- bare Ru(0001), intact adsorbed BuOH, coverage 0.99 per nm²: r²SCAN on r²SCAN+rVV10 geometries work function with the adsorbate 3.93 eV
- half-monolayer (2×1) phase of O in triply coordinated sites on Mo(110), reacted SiMe3(OMe) (split into C3H9Si (on O) and CH3O (on Mo)), adsorbed at an areal density of 0.89/nm²: r²SCAN on r²SCAN+rVV10 geometries (remark: other products may be lower) work function with the adsorbate 3.99 eV
- Si-terminated bare CoSi$_2$(111) surface (outermost trilayer Si-Co-Si), intact adsorbed CO2, adsorbed at an areal density of 0.91/nm²: r²SCAN on r²SCAN+rVV10 geometries work function with the adsorbate 5.39 eV
- clean (110)-oriented RuAl surface, reacted SiMe3F (split into C2H6FSi (on Ru) and CH3 (on Ru)), adsorbed at an areal density of 1.00/nm²: r²SCAN on r²SCAN+rVV10 geometries (remark: other products may be lower) work function with the adsorbate 4.42 eV
- bare Rh(111), intact adsorbed Hf(NMe2)4, coverage 1.01 per nm²: r²SCAN on r²SCAN+rVV10 geometries work function with the adsorbate 3.33 eV
- pristine Ir(111), adsorbed product of the step InMe3 → InMe2* + Me*, adsorbed at an areal density of 0.98/nm²: r²SCAN on r²SCAN+rVV10 geometries (remark: the product may have lower forms) work function with the adsorbate 4.96 eV
- clean NiSi(010) (Pnma setting, b the shortest axis), intact adsorbed ZrCl4, adsorbed at an areal density of 0.89/nm²: r²SCAN on r²SCAN+rVV10 geometries (remark: the thin slab distorts; the surface is metastable, as it has a lower form; a bond of the surface opens) work function with the adsorbate 5.00 eV
- clean (001)-oriented C54 TiSi$_2$ surface, reacted MoF6 (split into F4Mo (on Si and Ti) and 2 × F (on Ti)), adsorbed at an areal density of 0.64/nm²: r²SCAN on r²SCAN+rVV10 geometries (remark: the thin slab distorts; the surface is metastable, as it has a lower form; other products may be lower) work function with the adsorbate 4.76 eV
- bare W(110), adsorbed product of the step W(CO)6 → W(CO)5* + CO*, coverage 0.88 per nm²: r²SCAN on r²SCAN+rVV10 geometries (remark: the product may have lower forms) work function with the adsorbate 5.22 eV